Fe2Co2PtNi (P-3m1), (10-10) face, 14.0-Å-thick slab
functional: EAM (force field)
E_surf: 2.29 J m-2

Li2NiIn (F-43m), (110) face, 10.8-Å-thick slab
functional: r2SCAN+rVV10
remark: doubtful: it includes the strain energy of another functional's geometry
E_surf: 1.08 J m-2

Ta4NbC4 (I4/m), (001) face, 8.9-Å-thick slab
functional: PBEsol
E_surf: 2.13 J m-2

CaPt2GaSi (P4/nmm), (100) surface, 8.3 Å film
functional: HSE12s
remark: doubtful: it includes the strain energy of another functional's geometry
E_surf: 1.04 J m-2

LiLuTe2 (R-3m), (11-20) face, 14.7-Å-thick slab
functional: PBEsol
E_surf: 0.67 J m-2

IrNiCuAl (F-43m), (110) face, 6.2-Å-thick slab
functional: HISS
remark: doubtful: it includes the strain energy of another functional's geometry
E_surf: 2.19 J m-2

Ta2PdAl3 (P63/mmc), (10-10) surface, 13.4 Å film
functional: EAM (force field)
E_surf: 1.34 J m-2

YWN3 (Cmcm), (001) face, 12.0-Å-thick slab
functional: PET-OMAD-S (machine-learned potential)
E_surf: 1.19 J m-2

YbZnSn (P63mc), (10-10) surface, 15.9 Å film
functional: r2SCAN
remark: doubtful
E_surf: 1.27 J m-2

TiVRhGa (F-43m), (110) face, 10.8-Å-thick slab
functional: MACE-MPA-0 (machine-learned potential)
E_surf: 1.84 J m-2

W2GeSi3 (P2_1/m), (010) face, 9.1-Å-thick slab
functional: r2SCAN+SOC
E_surf: 2.21 J m-2

Ni3Te2Se4 (C2/m), (010) face, 3.7-Å-thick slab
functional: SevenNet-l3i5 (machine-learned potential)
E_surf: 0.35 J m-2

Ni2Cu7 (P-31m), (10-10) face, 11.2-Å-thick slab
functional: r2SCAN+rVV10
E_surf: 2.44 J m-2

Pt8Pd (I4/mmm), (110) face, 11.7-Å-thick slab
functional: PBEsol
E_surf: 2.25 J m-2

Rh2CoCu2Al5 (Amm2), (010) face, 6.3-Å-thick slab
functional: r2SCAN
remark: doubtful
E_surf: 1.62 J m-2

Hf2ZrIrN (Cmcm), (110) surface, 6.2 Å film
functional: r2SCAN
E_surf: 2.14 J m-2

lisiguangite (CuPtBiS3), (001) face, 12.5-Å-thick slab
functional: vdW-DF2
remark: doubtful: it includes the strain energy of another functional's geometry
E_surf: 0.32 J m-2

V2MoMn (Fm-3m), (110) surface, 8.3 Å film
functional: HSE06
remark: doubtful: it includes the strain energy of another functional's geometry
E_surf: 3.17 J m-2

HfNi2Ga (Fm-3m), (110) surface, 8.5 Å film
functional: PBEsol
E_surf: 1.88 J m-2

Ga2AlP2Sb (Cm), (010) face, 4.0-Å-thick slab
functional: r2SCAN
E_surf: 0.61 J m-2

InHBr (C2/m), (001) face, 13.4-Å-thick slab
functional: HSE06
remark: doubtful: it includes the strain energy of another functional's geometry
E_surf: 0.05 J m-2

Ti2MoAu (Fm-3m), (110) face, 11.1-Å-thick slab
functional: HISS
remark: doubtful: it includes the strain energy of another functional's geometry
E_surf: 2.24 J m-2

SnSTe (Imma), (110) face, 5.5-Å-thick slab
functional: PBEsol
E_surf: 0.27 J m-2

BaSr2Pd (Cmcm), (001) face, 20.7-Å-thick slab
functional: r2SCAN
E_surf: 0.35 J m-2